DFT results

Calculations on the transition state for conversion of HfI4 and CH3CH2OH into Hf(CH3CH2O)I3 and HI by homogeneous vapor-phase protonolysis (on the singlet potential energy surface) with ωB97X-D3(BJ) yield a forming H–I bond length of 1.72 Å and a forming-bond H-I Mayer BO of 0.76.

With ωB97X-D3(BJ), we obtain for the pre-reaction complex of the gas-phase protolysis NbI5 + (CH3)2NNH2 → Nb(CH3N(CH3)NH)I4 + HI (singlet state) a H–I distance (bond formed in the reaction) of 3.06 Å and a Mayer bond order of the H–I bond formed in the reaction of 0.00.

Calculations on the transition state of the gas-phase protolysis HfI4 + (CH3)2NNH2 → Hf(CH3N(CH3)NH)I3 + HI (singlet path, step 1 of 2) with ωB97X-D3(BJ) yield a H–I distance (bond formed in the reaction) of 2.18 Å and a Mayer bond order of the H–I bond formed in the reaction of 0.44.